Simulation summary

crystal & symmetry & system & functional & remark & result \\
\hline
m-hafnium(IV) oxide & - & point defect Ru(Hf), μ_tot(q = -2) = 0 μB, μ_tot(q = -3) = 1 μB & HISS & a lower electronic state was found; one charge is never the lowest (negative U); one vibration describes it poorly; such values missed their lab check & Huang Rhys factor (charge -2, from the geometry of charge -3) 93; effective phonon energy (charge -2, along the -2/-3 configuration coordinate) 28 meV; effective phonon energy (charge -3, along the -2/-3 configuration coordinate) 21 meV \\
wurtzite aluminium nitride & P6₃mc & point defect N(Al), μ_tot(q = -1) = 1 μB, μ_tot(q = -2) = 2 μB & HISS & one vibration describes it poorly; from an extrapolated curve; such values missed their lab check & Huang Rhys factor (charge -2, from the geometry of charge -1) 130 \\
wurtzite gallium mononitride & - & V(N)-Sc(Ga) complex, total magnetic moment 0 μB for q = +3 and 1 μB for q = +2, metastable configuration at q = +2 & HISS & the pair isn't bound at some charges; one vibration describes it poorly; such values missed their lab check & Huang Rhys factor (charge +3, from the geometry of charge +2) 38; effective phonon energy (charge +3, along the +3/+2 configuration coordinate) 27 meV; Huang Rhys factor (charge +2, from the geometry of charge +3) 45; effective phonon energy (charge +2, along the +3/+2 configuration coordinate) 21 meV; emission width at 0 K (electron capture at charge +3) 0.35 eV \\
beta-Si3N4 & P63/m & interstitial H, net spin 0 μB at charge +1 and 1 μB at charge 0, in a metastable form at charge +1 & HISS & a lower electronic state was found; one charge is never the lowest (negative U); one vibration describes it poorly; from an extrapolated curve; such values missed their lab check & Huang Rhys factor (charge 0, from the geometry of charge +1) 38 \\
alpha-quartz silicon(IV) oxide & P3₂21 & point defect Hᵢ, μ_tot(q = +1) = 0 μB, μ_tot(q = 0) = 1 μB & DD-r2SCAN & one charge is never the lowest (negative U); one vibration describes it poorly; from an extrapolated curve; such values missed their lab check & Huang Rhys factor (charge 0, from the geometry of charge +1) 120 \\
diamond cubic elemental silicon & - & Clᵢ-S(Si) complex, μ_tot(q = +1) = 0 μB, μ_tot(q = 0) = 1 μB & DD-r2SCAN & it has rearranged away from the named sites; one vibration describes it poorly; such values missed their lab check & Huang Rhys factor (charge +1, from the geometry of charge 0) 20; effective phonon energy (charge +1, along the +1/0 configuration coordinate) 22 meV; effective phonon energy (charge 0, along the +1/0 configuration coordinate) 12 meV; emission width at 0 K (hole capture at charge 0) 0.04 eV \\
4H-SiC & P63mc & N on C's site next to interstitial H, on the quasi-cubic site of C, net spin 0 μB at charge +2 and 1 μB at charge +1 & HSE06 & a lower electronic state was found; it has rearranged away from the named sites; one charge is never the lowest (negative U); the pair isn't bound at some charges; one vibration describes it poorly; from an extrapolated curve; such values missed their lab check & Huang Rhys factor (charge +1, from the geometry of charge +2) 17 \\
α-aluminum(III) oxide & - & point defect Se(O), net spin 1 μB at charge +3 and 0 μB at charge +2, in a metastable form at charge +3 and +2 & r2SCAN & one charge is never the lowest (negative U); one vibration describes it poorly; such values missed their lab check & Huang Rhys factor (charge +3, from the geometry of charge +2) 58; effective phonon energy (charge +3, along the +3/+2 configuration coordinate) 24 meV; Huang Rhys factor (charge +2, from the geometry of charge +3) 75; effective phonon energy (charge +2, along the +3/+2 configuration coordinate) 26 meV; emission width at 0 K (electron capture at charge +3) 0.58 eV \\
indium gallium zinc oxide & P2/m & V(O)-Sn(Ga) complex, cation-ordered structure, O site coordinated by 1 Ga + 3 In, average distance 2.15 Å, total magnetic moment 0 μB for q = +3 and 1 μB for q = +2, metastable configuration for q = +2 & HSE06 & one charge is never the lowest (negative U); the pair isn't bound at some charges; one vibration describes it poorly; such values missed their lab check & Huang Rhys factor (charge +3, from the geometry of charge +2) 76; effective phonon energy (charge +3, along the +3/+2 configuration coordinate) 17 meV; effective phonon energy (charge +2, along the +3/+2 configuration coordinate) 21 meV \\
monoclinic gallium sesquioxide & - & point defect Te(O), O site surrounded by 3 Ga atoms averaging 1.91 Å away, m_tot(q = +4) = 0 μB, m_tot(q = +3) = 1 μB & DD-r2SCAN & the same atoms are lower as another defect; a lower electronic state was found; one charge is never the lowest (negative U); one vibration describes it poorly; an unsure charge correction; from an extrapolated curve; such values missed their lab check & Huang Rhys factor (charge +3, from the geometry of charge +4) 60 \\
zinc-blende Si₀.₅Ge₀.₅ & F4̄3m & V(Ge)-Sb(Si) complex, alloy with ordered site occupancy, spin-only moment 1 μ_B at charge state 0, 0 μ_B at charge state -1 & DD-r2SCAN & the same atoms are lower as another defect; may be a broken-symmetry spin state; it has rearranged away from the named sites; a lower electronic state was found; one vibration describes it poorly; such values missed their lab check & Huang Rhys factor (charge 0, from the geometry of charge -1) 42; effective phonon energy (charge 0, along the 0/-1 configuration coordinate) 9 meV; Huang Rhys factor (charge -1, from the geometry of charge 0) 12; effective phonon energy (charge -1, along the 0/-1 configuration coordinate) 13 meV; emission width at 0 K (hole capture at charge -1) 0.06 eV \\